monoclinic HfO2 in P21/c, F on O's site next to Y on Hf's site, charge -1, spin 1/2, on the O site with 3 Hf at a mean 2.08 Å, about C1 symmetry, nucleus: Y with 6 O at 2.15 to 2.33 Å and 1 F at 2.24 Å, part of the defect, 4.22 Å from the atom with the most spin
functional: HSE06
remark: hardly checked against measurements for such a metal; the isotropic part lacks core polarization
⁸⁹Y isotropic hyperfine coupling constant: 0.05 MHz
⁸⁹Y dipolar hyperfine coupling constant T (A∥ = A_iso + 2T): 0.02 MHz

ZrSiO4 in I41/amd, F atom occupying an O lattice site next to a P atom occupying a Si lattice site, minimum-energy configuration at every charge state
functional: HSE06
remark: not checked against measurements
Ω_rel at q = 0: 2.3 Å^3
slope of the defect formation energy versus biaxial strain in the (001) plane (tensile positive) for charge state 0: 9 meV/%
strain derivative of the defect formation energy for uniaxial stress along [100] (tensile strain positive), charge state 0, minimum over defect orientations: -11 meV/%
dE_f/dε for uniaxial stress ∥ [100] (ε > 0 in tension, q = 0, max. over orientations): 20 meV/%

ZnTe in F-43m, mode I cleavage on (111), split across an interplanar gap of 2.65 Å, exposing zinc on one face and tellurium on the opposite face
functional: HSE06 on r2SCAN geometries
remark: not checked against measurements; may depend on the slab's thickness
relaxed cleavage energy (sum over both faces, 1×1 cell): 1.856 J/m²

4-atom Mg cluster on θ-TaN(0001) terminated by one monolayer of NH in the next N positions, unreacted adsorbed state
functional: r2SCAN+rVV10
remark: this method missed its lab check; rests on an intact structure that is metastable against reacting with the surface; the program warned about an electronic state; the slab's magnetism may be an artefact; an idealized termination
heaped or upright minus flat-lying energy difference: 0.04 eV

B diffusion along the coincidence-site-lattice interface between W(110) and N-terminated TiN(111), near-coincidence 14:13 cell, rotated through 0.8°, TiN layer under 0.8% and -2.2% in-plane strain
functional: r2SCAN
remark: this method missed its lab check; an idealized interface
substitutional B energy relative to the most stable B site there: 0.53 eV
E(B_i) − E(most stable B state there): 0.00 eV

S-for-Co substitution at the Σ5 (310)[001] STGB of fluorite CoSi2, Co substitutional site, 0.3 Å off the boundary plane, 1 solute/0.89 nm²
functional: r2SCAN
remark: not checked against measurements; a lower, rearranged form isn't counted
E_seg relative to a substitutional site in bulk CoSi2 (negative if bound): 0.32 eV

aqueous cleavage of the Ti-N bond of Ti(OOH)(OH)2-NHTi(OH)3 (a cluster model of titanium nitride in peroxide) by H2O2 (keeping its O-O bond), extra explicit waters: 3, etchant: 1 M, path: new group binds to the metal first
functional: LC-ωPBE-D3(BJ)/SMD//B3LYP-D4
remark: this method missed its lab check; the vibrations don't confirm a saddle; the metal has fewer neighbors than in many solids, so may react far more easily than its film; the metal may hold too few waters; ωB97M-V's barriers on metals are below measured ones; forms with a further bridge, which can be much lower, were left out
log10 k (Eyring, per bond, k in s⁻¹, 25 °C, 1 M etchant): 3.0

amorphous Ga2O3, O atom (bonded to 4 Ga; to 3 Ga without the defect; 3.82 Å from the defect) at an O vacancy (charge +2; the missing O was bonded to 3 Ga; nearest metals Ga at 1.7 Å, Ga at 2.1 Å, Ga at 2.8 Å, Ga at 3.1 Å and Ga at 3.6 Å)
functional: r2SCAN
remark: such values missed their lab check; a learned potential made the glass; includes a lasting rearrangement of the glass
¹⁷O quadrupole coupling C_Q (eQV_zz/h): 3.50 MHz
quadrupolar asymmetry parameter η_Q: 0.75

a-SiO2 carrying 2.1 trimethylsilyloxy groups and 2.1 OH per square nanometre, surface Si atom (bonded to O and 2 C, and to O of the adsorbate; 1.2 Å below the adsorbate-free surface's top heavy atom) beside reacted CF3COOH (turned into C3H4F3O2 (with CH3 from the slab, on Si)), coverage = 0.69/nm2
functional: r2SCAN+rVV10
remark: one small patch, and a learned potential made the glass; the surface is metastable, as it has a lower form; other products may be lower
r(Si-O): 1.65 Å
shortest Si–C bond length: 1.84 Å
longest Si–C bond: 1.85 Å
surface–adsorbate Si–O bond length: 1.66 Å

2H-AlN, Ge atom occupying an Al lattice site next to a vacant N site, charge +1, spin 1/2, about Cs symmetry, nucleus: Al with 3 N at 1.86 to 1.87 Å, 3.14 Å from the atom with the most spin
functional: HSE06
²⁷Al quadrupolar coupling constant: 18.1 MHz
electric field gradient asymmetry parameter: 0.14
Voronoi spin population of the atom: 0.116 electrons
local s-channel spin population (PAW-sphere projection): 0.008 electrons
p-orbital spin population in the atom's PAW sphere: 0.018 electrons
d-projected spin magnetization within the atom's PAW sphere: 0.006 electrons

O vacancy in amorphous In–Ga–Zn–O with a cation ratio In:Ga:Zn of 10:1:1, structure 1, 177 atoms per cell, E_F = E_C, μ = ½E(O2)
functional: r2SCAN
remark: a learned potential made the glass; not checked against measurements
min. E_f over sites (charge state +2): 1.01 eV

the reaction SiClI* → SiI* + Cl* on Si/Ti-terminated C54-TiSi2(131) (axes a < b < c)
functional: harmonic transition-state theory on rev-vdW-DF2
remark: this method missed its lab check on barriers; no saddle was found on the path
log10 of the rate constant of the forward reaction in s⁻¹ at 200 °C: 13.0
log10 of the rate constant of the forward reaction in s⁻¹ at 300 °C: 13.1
log10 of the rate constant of the forward reaction in s⁻¹ at 400 °C: 13.1
common logarithm of the rate constant of the back reaction in s⁻¹ per site, at 300 °C and unit coverages: 7.7

InF3(01-12), ligand transfer F* + B(CH3)3 → CH3* + BF(CH3)2, which hands CH3 to a top In atom (originally bonded to 6 F), 1.17 nm² slab cell
functional: HSE06-D3(BJ)//r2SCAN+rVV10
remark: r2SCAN+rVV10 missed its lab check on barriers
intrinsic activation energy (relative to the adsorbed reactant): 0.11 eV
apparent activation barrier relative to the separated reactants: -0.28 eV
E_a,rev (from the adsorbed products): 0.45 eV

clean C(100)-(2×1) surface of diamond, with symmetric dimers, after uptake of 19.8 Cl atoms/nm², removal of one surface atom as CCl4(g), 1.01 nm² slab cell
functional: HSE06//r2SCAN+rVV10
remark: not checked against measurements; a rebuilt layer, which a real surface needn't reach; an upper bound; r2SCAN+rVV10's magnetism here may be an artefact
ΔE_rem (minimum over sites found, any ligands supplied by the surface): 0.41 eV

beta-Si3N4 in P63/m, As on Si's site, charge -3, As relaxed off the site, like an interstitial beside a vacancy, no free-carrier scattering, 1e20 defects/cm³, averaged over directions
functional: HSE06 (partly with r2SCAN force constants) + T-matrix and Boltzmann transport
remark: the same calculation in r2SCAN missed its lab check on dopants that give free carriers; the defect's scattering is probably a little low; this method makes the pure crystal's conductivity far too high
lattice thermal conductivity κ_L at 300 K for a boundary mean free path of 20 nm: 14.9 W/m·K
lattice thermal conductivity κ_L at 300 K for a boundary mean free path of 100 nm: 24.7 W/m·K
lattice thermal conductivity κ_L at 300 K for a boundary mean free path of 1000 nm: 37.2 W/m·K

rearranged form of amorphous Al2O3 with F, one impact of a neutral 35 eV Ar atom, incident along the normal, aimed at a point 0.1 Å from the highest atom, which is F, on a line that passes 0.07 Å from F 1.3 Å above the top and 0.98 Å from Al at the top, slab at 0 K, at the moment of the greatest force on the projectile
functional: r2SCAN
remark: not checked against measurements; one trajectory, not a mean; a learned potential made the glass
potential energy referenced to the undisturbed surface and a distant projectile: 13.88 eV

reaction Ru(CH2CHCHCH2)(PhEt)* → Ru(CH2CHCHCH)(PhEt)* + H* on Ru(10-15) precovered with 5.9 CO per nm², 1.69 nm² cell, PhEt: ethylbenzene
functional: RPBE//rev-vdW-DF2
remark: any barrier to entering the layer is left out
transition-state energy referenced to the vapor-phase reactant: 0.73 eV

HfO2 (polar orthorhombic Pca2₁) doped with Y on 6.25% of the cation sublattice and charge-balanced by vacancies on 1.56% of O sites, (111) film, 0% biaxial strain, one Hf30Y2O63 SQS, lowest-barrier unconstrained switching path found, 32 f.u.
functional: r2SCAN+rVV10
remark: not checked against measurements
transition-state energy for polarization switching, relative to the initial polar state: 51.9 meV per formula unit

reaction Ti(CH3)(Cp)* → Ti(Cp)* + CH3* on Si/Ti-terminated Ti5Si3(0001)
functional: harmonic transition-state theory on RPBE//rev-vdW-DF2
remark: the program warned about an electronic state
log10 of the rate constant of the forward reaction in s⁻¹ at 200 °C: 9.9
log10 of the rate constant of the forward reaction in s⁻¹ at 300 °C: 10.5
log10 of the rate constant of the forward reaction in s⁻¹ at 400 °C: 11.0
common logarithm of the rate constant of the back reaction in s⁻¹ per site, at 300 °C and unit coverages: -0.6

the second transition state in the aqueous cleavage of the Si-H bond of Si(OSiH3)2(SiH3)-H (a cluster model of silicon's native oxide) by HF with H3O⁺, 3 further explicit waters, etchant at 1 mol/L, its parts already together, associative path; at this point: Si-H breaks and H transfer
functional: ωB97M-V/SMD//B3LYP-D4
Si(central)–H(leaving) Wiberg index: 0.39
IAO partial charge of the central Si: 1.41 e
partial charge on the leaving hydrogen from intrinsic atomic orbital analysis: -0.29 e

a Si dangling bond (backed by three C) with added O near the interface of SiO2 on the polar faces of 4H-SiC (model 3), 0.7 Å into the 4H-SiC from interface 1, the Si face, (0001), of 4H-SiC against SiO2
functional: HSE06
remark: one site in one model
total spin magnetization in charge state -1: 0.00 μ_B
shortest interatomic distance from the O atom to a bonded neighbour, Si, charge state -1: 1.547 Å
net atomic charge on the O atom from IAO population analysis, charge state -1: -1.01 e

polar orthorhombic (Pca21) HfO2 with Sr on 3.12% of the cation sites, compensating vacancies on 1.56% of the O sites and uncompensated vacancies on 3.12% of the O sites, stress-free, one quasi-random Hf31SrO61 cell, single domain, axis 1 the long one and 3 along the polarization as counted from fluorite
functional: r2SCAN+rVV10
remark: not checked against measurements
second-order elastic constant C11: 373 GPa
second-order elastic constant C22: 376 GPa
second-order elastic constant C33: 369 GPa
second-order elastic constant C23: 125 GPa
second-order elastic constant C13: 114 GPa
second-order elastic constant C12: 146 GPa

amorphous oxide of In and Zn in the atomic ratio 5:1, 16 O atoms (those within 4 Å of the defect) at an O vacancy holding one H (charge -1; as H on metal; the missing O was bonded to 3 In; nearest metals In at 1.7 Å, In at 1.9 Å, In at 2.3 Å, Zn at 3.0 Å and In at 3.8 Å)
functional: r2SCAN
remark: not checked against measurements; a learned potential made the glass; it may ionize in a larger cell; metals trap two of the electrons, and in HSE06 such forms are almost never as stable as charge +1; without the cell's charged background, about 0.2 eV higher per unit of positive charge
mean initial-state O 1s core-level shift (CLS) in binding energy vs. the same atoms without the defect: -0.12 eV

amorphous Ga-Zn oxide (Ga:Zn = 1:2), 48 Zn atoms, defect-free, quenched sample 7
functional: r2SCAN
remark: not checked against measurements; a learned potential made the glass
mean Zn 1s core-level binding-energy shift in the initial-state approximation for the 45 sites bonded to 4 O, with respect to the mean of all Zn sites: -0.03 eV